Calculated properties

* In2Ga3AlSbAs5 [Cm]: GGA-PBEsol excess enthalpy over a mechanical mixture of Cm In2Ga3AlAs6 and Cm In2Ga3AlSb6 26.17 meV atom⁻¹
* monoclinic AlGa3In2Sb3As3 [Cm]: PW91 (remark: doubtful: it includes the strain energy of another functional's geometry) excess enthalpy over a mechanical mixture of Cm In2Ga3AlAs6 and Cm In2Ga3AlSb6 20.32 meV atom⁻¹
* In2Ga3AlSb2As4 [Cm]: PW91 (remark: doubtful: it includes the strain energy of another functional's geometry) excess enthalpy over a mechanical mixture of Cm In2Ga3AlAs6 and Cm In2Ga3AlSb6 12.22 meV atom⁻¹
* In2Ga3AlSb4As2 [Cm]: vdW-DF (remark: doubtful: it includes the strain energy of another functional's geometry) excess enthalpy over a mechanical mixture of Cm In2Ga3AlAs6 and Cm In2Ga3AlSb6 27.51 meV atom⁻¹